DFT results

We ran r²SCAN+U on monoclinic Co₂TeO₃ [C2/c] and found that its calculated lowest direct bandgap is 0.85 eV and its calculated energy gap including spin-orbit interaction is 0.69 eV.